single Ni adatom on Si(100)-(2×1), with one OH and one H on each dimer, and every OH on the same side of the row by r2SCAN+rVV10 in VASP (remark: this method missed its lab check on barriers; the search for paths was incomplete; it lies within the top layers, so is no ordinary adatom; the saddle lies beneath the surface) => lowest hopping diffusion barrier 0.777 eV